First-principles data

Compound  Space group  System  Functional  Remark  E_form [eV]
In3GaPSb3  Pmm2, no. 25  neutral Sb_P, relative to the pure elements, supercell of 32 atoms  PET-MAD-S 1.6 (machine-learned potential)  -  0.0
gold  Im-3m, no. 229  neutral H_i, relative to the pure elements, supercell of 32 atoms  PBE+D3(BJ)  doubtful: it includes the strain energy of another functional's geometry  0.7
Hg2SSe  P3m1, no. 156  neutral V_Se, relative to the pure elements, supercell of 36 atoms  PET-MAD-S 1.6 (machine-learned potential)  -  1.9
AlB2-type niobium diboride  -  neutral N_i, 24-atom supercell, Nb-rich conditions  SCAN  doubtful: it includes the strain energy of another functional's geometry  4.2
thorium monosilicide  P6_3/mmc, no. 194  neutral V_Si, 32-atom supercell, Si-rich conditions  r2SCAN+SOC  doubtful: it includes the strain energy of another functional's geometry  2.1
CsBaSb4  Pm, no. 6  neutral B_i, relative to the pure elements, supercell of 36 atoms  DFT (LDA)  doubtful: it includes the strain energy of another functional's geometry  2.0
GeSb2Se4  R-3m, no. 166  neutral Se_i, relative to the pure elements, supercell of 28 atoms  DFT-PBEsol  -  1.6
GeBi4Te7  P-3m1, no. 164  neutral V_Bi (site 2 of 2), relative to the pure elements, supercell of 36 atoms  DFT (LDA)  doubtful: it includes the strain energy of another functional's geometry  3.1
GeSi5N8  I-4, no. 82  neutral Ge_Si (site 1 of 2), relative to the pure elements, supercell of 28 atoms  PBE+D3(BJ)  doubtful: it includes the strain energy of another functional's geometry  2.5
MgZnO2  R3m, no. 160  neutral V_O (next to 3 Mg and 1 Zn), relative to the pure elements, supercell of 28 atoms  PBEsol+D3(BJ)  -  5.8
beta-Si3N4  P63/m  neutral N interstitial, 28-atom cell, Si-rich  AM05  doubtful: it includes the strain energy of another functional's geometry  7.2
K2SbNbO6  Pmm2, no. 25  neutral K_Sb, relative to the pure elements, supercell of 40 atoms  DFT-PBEsol  -  7.7
GeSi3O8  P2/m, no. 10  neutral V_Si (site 1 of 2), relative to the pure elements, supercell of 48 atoms  DFT-PBE  -  13.6
TiW2HfSi4  Pmm2  neutral Ti-on-W antisite (site 1 of 2), 32-atom cell, from the pure elements  PET-MAD-S 1.6 (machine-learned potential)  doubtful: it relaxed to a cell whose proportions differ from the given one's by over 8%  -0.4
Na2Cu4S3  C2/m  neutral Na vacancy (13-fold site), 36-atom cell, from the pure elements  DFT-PBEsol  doubtful: it relaxed to a cell whose proportions differ from the given one's by over 8%  1.7
Ga2TeSe  -  neutral V_Ga (next to 1 Ga and 3 Te) in a sheet, relative to the pure elements, supercell of 36 atoms  DFT-PBEsol  doubtful  2.3